Simulation summary

[r2SCAN+rVV10] GaSe (P63mc): exfoliation energy = 15.3 meV/Å², exfoliation energy = 47 meV/atom, layer ionisation energy = 6.07 eV, layer electron affinity = 3.52 eV
[r2SCAN] MnPd₇(010) (Cmmm, No. 65), MnPd-terminated, with 2 Pd beneath: work function = 4.29 eV
[HSE06] monoclinic As2Se3 (P21/c), interstitial Se: transition level above valence band (+2/0) = 0.39 eV, transition level below conduction band (+2/0) = 1.68 eV, transition level above valence band (0/-2) = 1.85 eV, transition level below conduction band (0/-2) = 0.22 eV
[r2SCAN] Ca₆Ag₃Ge₅(20-1) (Cm, No. 8), CaAg-terminated, with Ca beneath: work function = 2.66 eV
[HSE06] alpha-Al₂O₃, Hf(Al)-V(O) associate: net spin moment (charge +3) = 0 μB, net spin moment (charge +2) = 1 μB, net spin moment (charge +1) = 0 μB, net spin moment (charge 0) = 1 μB, net spin moment (charge -2) = 1 μB, net spin moment (charge -3) = 0 μB
[r2SCAN] BaIr₂Si₉(001) (C2/c, No. 15), Si-terminated, with 2 Si beneath, from the bulk band edges: ionization potential = 4.33 eV
[r2SCAN with HSE06 band edges] ScWN3 (R3c), W vacancy (remark: further charges may be stable): zero phonon line (hole capture at charge +1) = 2.19 eV, relaxation energy (hole capture at charge +1) = 1.41 eV, mean phonon energy (hole capture at charge +1) = 76 meV, lower bound on the Huang Rhys factor (hole capture at charge +1) = 18.6, classical barrier to nonradiative capture (hole capture at charge +1) = 0.11 eV
[r2SCAN] CuAu-I ordered In₀.₅Ga₀.₅As, C(As)-Si(Ga) associate, an ordered alloy (remark: C_As–Si_Ga(0) can rearrange into a lower defect): binding energy (positive if they attract) (C_As(-1) + Si_Ga(+1) → C_As–Si_Ga(0)) = 0.51 eV
[r2SCAN with HSE06 band edges] Li₃NbO₄ (P2/c, No. 13), Oᵢ defect, in the growth that favours it most: formation energy with Fermi level at valence band top (charge +4) = -0.35 eV, formation energy with Fermi level at valence band top (charge +3) = -0.20 eV, formation energy with Fermi level at valence band top (charge +2) = 0.34 eV, formation energy with Fermi level at valence band top (charge +1) = 1.26 eV, formation energy with Fermi level at valence band top (charge 0) = 2.51 eV, formation energy with Fermi level at valence band top (charge -1) = 6.55 eV
[HSE06] InNbO₄ (P2/c, No. 13), Nbᵢ defect: zero phonon line (hole capture at charge +4) = 2.67 eV, relaxation energy (hole capture at charge +4) = 1.27 eV, mean phonon energy (hole capture at charge +4) = 65 meV, lower bound on the Huang Rhys factor (hole capture at charge +4) = 19.6, classical barrier to nonradiative capture (hole capture at charge +4) = 0.39 eV, emission peak if radiative (hole capture at charge +4) = 1.40 eV
[HSE06] HfVF₆(11-1) (C2/m, No. 12), terminated by half a plane of F, with F, HfVF₂, F, 2 F and F beneath, from the bulk band edges: electron affinity = 1.97 eV
[r2SCAN+rVV10 with HSE06 band edges] BiScS₃ (P2₁/m, No. 11), V(Bi) defect, in the growth that favours it most (remark: further charges may be stable): formation energy with Fermi level in mid gap = 1.06 eV
[r2SCAN+rVV10 with HSE06 band edges] ZnAlSbTe (R3m, No. 160), V(Sb) defect (remark: further charges may be stable): unpaired electrons (charge +3) = 0.00, unpaired electrons (charge +1) = 0.00, unpaired electrons (charge 0) = 1, unpaired electrons (charge -1) = 0.00, unpaired electrons (charge -3) = 0.00
[r2SCAN+rVV10 with HSE06 band edges] CdZn₄Te₄S (Imm2, No. 44), Li(Zn) defect, site 4d at 0 0.41 0.05, in the growth that favours it most: formation energy with Fermi level at valence band top (charge 0) = 0.93 eV, formation energy with Fermi level at valence band top (charge -1) = 0.98 eV
[r2SCAN] Ni₀.₂₅₄Pd₀.₇₄₆ (Fm-3m, No. 225), substitutionally disordered alloy: mean nearest neighbour distances (Ni–Ni) = 2.69 Å, mean nearest neighbour distances (Ni–Pd) = 2.68 Å, mean nearest neighbour distances (Pd–Pd) = 2.74 Å
[r2SCAN with HSE06 band edges] tetragonal Er2Ge2O7, Er on Ge's site (remark: further charges may be stable): emission width at 300 K (electron capture at charge 0) = 0.75 eV
[r2SCAN] CoPt(100) (Pmma, No. 51), CoPt-terminated, with CoPt beneath: tensile surface stress averaged over directions = 3.3 N/m
[r2SCAN] Li2RhAl (F-43m), (100) surface, ending in LiRh over LiAl and, on the other side, ending in LiAl over LiRh: mean surface energy = 1.35 J/m², mean tensile surface stress averaged over directions = 1.3 N/m
[r2SCAN+rVV10] NiPSe₃(001) (C2/m, No. 12), terminated by 3 Se, with P beneath: outer atoms move out from slab middle (Se) = 0.02 Å
[r2SCAN+rVV10] YPS₄ (C2/m, No. 12): energy of formation = -1.15 eV per atom
[r2SCAN] Y3PdPt2In3 (P-62m), (11-21) surface, ending in 2 Pt over 2 Y: work function = 3.67 eV
[r2SCAN+rVV10 with HSE06 band edges] C₉H₅CrNO₄ (P2₁/c, No. 14), V(N) defect: transition level above valence band (0/-1) = 1.56 eV, transition level below conduction band (0/-1) = 1.14 eV
[HSE06] Ba₃As₂P₄O₁₆ (C2/c, No. 15), N(O) defect, site 8f at 0.16 0.43 0.34: transition level above valence band (+1/0) = 1.69 eV, transition level below conduction band (+1/0) = 4.48 eV, transition level above valence band (0/-1) = 1.74 eV, transition level below conduction band (0/-1) = 4.42 eV
[r2SCAN with HSE06 band edges] Y₃CuGeSe₇ (P6₃, No. 173), V(Ge) defect, in the growth that favours it most (remark: further charges may be stable): formation energy with Fermi level in mid gap = 3.07 eV